First-principles data

## rhombohedral Fe5 Mn3 (space group R-3m), Cu substituting for Fe (Cu_Fe) (site 3 of 3), 20% Cu
BLYP results
density of states N(E) averaged over approximately EF ± 0.4 eV: 1.387 states/eV per atom
spin polarisation of the electronic states near the Fermi level: 4.18 %
total spin moment per cell: 4.256 μB
largest atomic spin magnetic moment: 1.470 μB

## tetragonal Hf3 Ir1 Ru2 (space group P4/mmm), neutral Ru vacancy (V_Ru), 24-atom cell
HSE06 results
density of states N(E) averaged over approximately EF ± 0.4 eV: 0.286 states/eV per atom

## tetragonal Al5 Ir4 Pt1 (space group P4/mmm), Ge substituting for Al (Ge_Al) (next to 8 Ir), 1 in 20
r²SCAN results
density of states N(E) averaged over approximately EF ± 0.4 eV: 0.208 states/eV per atom

## Ti2In (space group I4/mmm), Mn substituting for Ti, 1 in 18
PBEsol results
density of states N(E) averaged over approximately EF ± 0.4 eV: 0.987 states/eV per atom

## orthorhombic ordered Ta₅Ge₂.₅Si₀.₅ (space group F222), W substituting for Ta (W_Ta) (4-fold site), 1 in 20
r2SCAN+D3(BJ) results
density of states N(E) averaged over approximately EF ± 0.4 eV: 0.389 states/eV per atom

## Co2PtCu2 (space group C2/m)
r²SCAN results
remark: doubtful: the cell's symmetry or starting geometry may have kept it from a lower structure
density of states N(E) averaged over approximately EF ± 0.4 eV: 0.763 states/eV per atom
spin polarisation of the electronic states near the Fermi level: -57.98 %
largest atomic spin magnetic moment: 1.993 μB

## tetragonal Cu1 Ge1 Ti1 (space group I4/mmm), Bi substituting for Ge (Bi_Ge), 1 in 18
r2SCAN+D3(BJ) results
density of states N(E) averaged over approximately EF ± 0.4 eV: 0.382 states/eV per atom

## Zr3NbC4 (space group Cmmm), B substituting for C (next to 2 Nb and 4 Zr), 6.25% B
r2SCAN+SOC results
density of states N(E) averaged over approximately EF ± 0.4 eV: 0.214 states/eV per atom

## A15 niobium-three-tin, Sb substituting for Sn (Sb_Sn), 1 in 8
PBEsol results
density of states N(E) averaged over approximately EF ± 0.4 eV: 1.120 states/eV per atom

## ε-Fe₅Al₈, Pb substituting for Al (Pb_Al) (11-fold site), 1 in 16
r2SCAN+rVV10 results
density of states N(E) averaged over approximately EF ± 0.4 eV: 0.403 states/eV per atom
spin polarisation of the electronic states near the Fermi level: -23.69 %
total spin moment per cell: 17.46 μB
largest atomic spin magnetic moment: 2.456 μB

## orthorhombic Sc3 Te4 (space group Pbam)
HSE06 results
density of states N(E) averaged over approximately EF ± 0.4 eV: 0.274 states/eV per atom

## TiVN (space group P3m1), neutral Ti vacancy, 27-atom cell
HSE06 results
density of states N(E) averaged over approximately EF ± 0.4 eV: 0.291 states/eV per atom